Computed values

T-phase (P42/nmc) ZrO<sub>2</sub> (101) film with 6 layers of metal ions and vacuum on both sides, indexed on a 3.6 × 3.6 × 5.2 Å cell, with 2 H2O taken up on each face, doped with 2 N for O and 1 O vacancy per 45 Å² cell, dopants in the outermost cation layer by r2SCAN on r2SCAN+rVV10 geometries (remark: the same calculation in r2SCAN+rVV10 missed its lab check) -> ΔE<sub>seg</sub> referenced to the centre of the slab (negative favours segregation) -1.663 eV per N
a free-standing (001) film of 6 cation layers cut from antipolar orthorhombic (Pbca) HfO2, indexed on a 10.0 × 5.2 × 5.0 Å cell, bare, doped with 2 N for O and 1 O vacancy per 52 Å² cell, dopants in the outermost cation layer by r2SCAN on r2SCAN+rVV10 geometries (remark: the same calculation in r2SCAN+rVV10 missed its lab check; includes a rearrangement of a face with the dopants in the middle) -> ΔE<sub>seg</sub> referenced to the centre of the slab (negative favours segregation) -1.098 eV per N